First-principles data

Q: What does HSE06 give for Mg₃MnScN₄ in #8?
A: The net magnetization is 0.00 μB/atom.

Q: What does r2SCAN+rVV10 give for GaSi₂Sb in #111?
A: The net magnetization is 0.00 μB/atom.

Task: estimate the r2SCAN result for Nb₄ZnSi₇ in #5.
Answer: net magnetization 0.00 μB/atom

Q: What does r2SCAN+rVV10 give for Zn2CrS4 in Fd-3m?
A: The net magnetization is 0.29 μB/atom.

Q: What does r2SCAN give for MgMn₂Pd₃ in #123?
A: The net magnetization is 0.00 μB/atom.

Q: What does r2SCAN+rVV10 give for GeV₃OS₄ in #2 (remark: the magnetic order is undecided)?
A: The net magnetization is 0.31 μB/atom.

Task: estimate the r2SCAN result for MnO2 in Pbcn.
Answer: net magnetization 0.00 μB/atom

Task: estimate the r2SCAN result for Lu₃InO in #221.
Answer: net magnetization 0.00 μB/atom

Task: estimate the r2SCAN+U result for CuFeSc₂O₆ in #59.
Answer: net magnetization 0.00 μB/atom

Q: What does r2SCAN+U give for CoFe3In3SnO12 in P63mc?
A: The net magnetization is 0.00 μB/atom.

Q: What does r2SCAN+rVV10 give for Fe₂CH₄S₃ in #63?
A: The net magnetization is 0.00 μB/atom.

Task: estimate the r2SCAN result for BaScF in #139 (remark: the magnetic order is undecided).
Answer: net magnetization 0.33 μB/atom

Q: What does r2SCAN give for Na₃Mg₃Hf₇TaN₁₄ in #146?
A: The net magnetization is 0.00 μB/atom.

Task: estimate the r2SCAN+U result for LiV₂O₄ in #227.
Answer: net magnetization 0.43 μB/atom

Q: What does r2SCAN give for Au₂GaSi₂ in #194?
A: The net magnetization is 0.00 μB/atom.

Task: estimate the r2SCAN result for NiBe₃O in #115.
Answer: net magnetization 0.00 μB/atom

Q: What does r2SCAN give for Li₂SrCr₂Se₅ in #11 (remark: the magnetic order is undecided)?
A: The net magnetization is 0.60 μB/atom.

Q: What does r2SCAN give for tetragonal titanium dodecaberyllide?
A: The net magnetization is 0.00 μB/atom.

Q: What does r2SCAN+rVV10 give for NiAlSb in #129?
A: The net magnetization is 0.00 μB/atom.

Q: What does r2SCAN+U give for Li₂Mg₂NiMnMo₂O₈ in #21?
A: The net magnetization is 0.00 μB/atom.

Q: What does r2SCAN+rVV10 give for MnIrGe in P63/mmc?
A: The net magnetization is 0.00 μB/atom.

Task: estimate the r2SCAN+rVV10 result for WSb₂F in #1.
Answer: net magnetization 0.00 μB/atom

Q: What does r2SCAN+rVV10 give for ZrTi₂Se₆ in #162?
A: The net magnetization is 0.00 μB/atom.

Task: estimate the r2SCAN result for ScOsO₄ in #14.
Answer: net magnetization 0.00 μB/atom

Task: estimate the r2SCAN+rVV10 result for Sc₂Au₃P₄ in #1.
Answer: net magnetization 0.00 μB/atom

Q: What does r2SCAN give for Cu₃GaO₆ in #146?
A: The net magnetization is 0.20 μB/atom.

Task: estimate the r2SCAN result for Ta₃W in #123.
Answer: net magnetization 0.00 μB/atom

Q: What does r2SCAN give for LaTiAg₆ in #12?
A: The net magnetization is 0.00 μB/atom.

Task: estimate the HSE06 result for MnFe₂IrO₆ in #1.
Answer: net magnetization 0.40 μB/atom

Q: What does r2SCAN+rVV10 give for K₂ZnTe₂ in #72?
A: The net magnetization is 0.00 μB/atom.

Q: What does r2SCAN+rVV10 give for ScGa₂CrSe₆ in #31?
A: The net magnetization is 0.00 μB/atom.

Task: estimate the r2SCAN+rVV10 result for SiTeS₄ in #20.
Answer: net magnetization 0.00 μB/atom